With r2SCAN with semicore states, we obtain for a Ga atom (bonded to 4 O at 1.82 to 1.89 Å) (the 3rd highest in coupling of 5 such) in amorphous ternary oxide containing indium and gallium in a mole ratio of 1 to 5 (melt-quench model no. 6, without defects) (remark: such values missed their lab check; a learned potential made the glass) a ⁷¹Ga NMR quadrupolar coupling parameter C_Q of -14.0 MHz.

Calculations on a Ga atom (with a share of the trapped electrons; neighbours O at 1.93, 1.96, 1.98 and 1.98 Å; nearest metal Ga at 2.53 Å; 1.55 Å from the defect) at an O vacancy (charge 0; the missing O was bonded to 3 Ga; nearest metals Ga at 1.4 Å, Ga at 1.5 Å, Ga at 2.3 Å, Ga at 3.3 Å and Ga at 3.3 Å) in a-Ga2O3 with r²SCAN (remark: such values missed their lab check; a learned potential made the glass) yield a ⁷¹Ga NMR quadrupolar coupling parameter C_Q of 7.0 MHz and an EFG tensor asymmetry of 0.37.

Calculations on a Ga atom (bonded to 4 O at 1.81 to 1.87 Å) in amorphous 2:3:1 indium-gallium-zinc oxide (melt-quench model no. 8, without defects) with LAK on r2SCAN geometries (remark: such values missed their lab check; a learned potential made the glass) yield a ⁷¹Ga NMR quadrupolar coupling parameter C_Q of -11.1 MHz.

Calculations on a Ga atom (bonded to 4 O at 1.80 to 1.92 Å) in amorphous ternary oxide containing gallium and zinc in a mole ratio of 2 to 1 (melt-quench model no. 6, without defects) with LAK on r2SCAN geometries (remark: such values missed their lab check; a learned potential made the glass) yield a ⁷¹Ga NMR quadrupolar coupling parameter C_Q of -23.3 MHz.

With r²SCAN, we obtain for a Ga atom (bonded to 4 O; 3.13 Å from the defect) at interstitial H (charge +1; as a hydroxyl; nearest metals Zn at 2.5 Å, Zn at 2.5 Å, Zn at 2.6 Å, Ga at 3.1 Å and In at 3.6 Å) in amorphous 1:3:6 indium-gallium-zinc oxide (remark: such values missed their lab check; a learned potential made the glass; includes a lasting rearrangement of the glass) a ⁷¹Ga NMR quadrupolar coupling parameter C_Q of 21.1 MHz and an EFG tensor asymmetry of 0.41.

With r²SCAN, we obtain for a Ga atom (with a share of the trapped electrons; neighbours O at 1.85, 1.87 and 1.90 Å; nearest metal In at 2.80 Å; 1.52 Å from the defect) at an O vacancy with one H 2.1 Å away (charge -1; as H on metal; the missing O was bonded to 2 In and 1 Ga; the metals nearest to the vacant site are Ga at 1.5 Å, In at 1.7 Å, In at 2.3 Å, Ga at 3.8 Å and In at 3.9 Å) in amorphous 2:1:1 indium-gallium-zinc oxide (remark: such values missed their lab check; a learned potential made the glass; metals trap two of the electrons, and in HSE06 such forms are almost never as stable as charge +1) a ⁷¹Ga NMR quadrupolar coupling parameter C_Q of -8.4 MHz and an EFG tensor asymmetry of 0.71.

Calculations on a Ga atom (bonded to 4 O at 1.82 to 1.89 Å) (the 3rd highest in coupling of 3 such) in amorphous In-Ga-Zn oxide (In:Ga:Zn = 1:2:1) (defect-free, quenched sample 6) with LAK on r2SCAN geometries (remark: such values missed their lab check; a learned potential made the glass) yield a ⁷¹Ga NMR quadrupolar coupling parameter C_Q of -15.0 MHz.

Calculations on a Ga atom (bonded to 4 O; to 5 O without the defect; 1.86 Å from the defect) at an O vacancy with one H 4.3 Å away (charge +1; as H on metal; the missing O was bonded to 1 In and 2 Ga; the metals nearest to the vacant site are Ga at 1.9 Å, In at 2.0 Å, Ga at 2.3 Å, In at 2.9 Å and Ga at 3.5 Å) in amorphous In-Ga oxide (In:Ga = 1:2) with HSE06 on r2SCAN geometries (remark: such values missed their lab check; a learned potential made the glass) yield a ⁷¹Ga NMR quadrupolar coupling parameter C_Q of 34.5 MHz.